Calculated properties

CoFe3Rh8O16 [Cm] by r2SCAN+U → largest atomic moment 3.33 μB, magnetisation 0.04 T, lead of parallel spins over the best other order -6 meV per magnetic atom
trigonal MgHfTe₂IBr [P3m1], gap: own, wavelength: 193, period: 100, width: 30, height: 150 by r2SCAN+D4, with independent particles → film's refractive index n at 193 nm 2.36, film's extinction coefficient k at 193 nm 1.27